According to r²SCAN+rVV10, a free-standing (001) film of 6 cation layers cut from polar orthorhombic (Pca21) ZrO2 (polar axis c, 1×2 cell, with 1 × (OH⁻ added on the positive face and H⁺ added on the negative face) per 53 Å² cell) (remark: not checked against measurements; includes the effect of the field from its faces' net charge; rough, as the bare film leaves this phase) has an energy change from the bare film (per pair of charges put on the faces, taking up H2O, negative if favorable) of -1.370 eV.
According to one-shot HSE06 on r²SCAN+rVV10 orbitals and geometries, a free-standing (001) film of 6 cation layers cut from polar orthorhombic (Pca21) HfO2 (polar axis c, with 1 × (O replaced by N on the positive face and H⁺ added on the negative face) per 26 Å² cell) (remark: not checked against measurements; rough, as the bare film leaves this phase) has an energy change from the bare film (per pair of charges put on the faces, taking up NH3 and giving off H2O, negative if favorable) of 3.108 eV.
According to r²SCAN+rVV10, a freestanding Hf$_{0.5}$Zr$_{0.5}$O$_2$ membrane with (100) faces and 8 cation layers, derived from the tetragonal P42/nmc polymorph (indexed with a = 3.6 Å, b = 3.6 Å, c = 5.2 Å, alternating Hf/Zr layers, coverage of 5 H$_2$O per 37 Å² surface cell on each side) (remark: this method missed its lab check; rough, as the bare film leaves this phase) has an energy change from the bare film (per H2O taken up, negative if favorable) of -1.113 eV.
At the PBEsol on r²SCAN+rVV10 geometries level, an unsupported (0001) nanosheet of 3 cation layers taken from the wurtzite polymorph of GaN (P6_3mc) (2×2 cell, with 1 × (N³⁻ added on the positive face and N³⁻ taken off on the negative face) per 35 Å² cell) (remark: not checked against measurements; unsure, as the film's gap is nearly or fully closed in r2SCAN+rVV10; rough, as the bare film leaves this phase) shows an energy change from the bare film (per pair of charges put on the faces, negative if favorable) of 3.626 eV.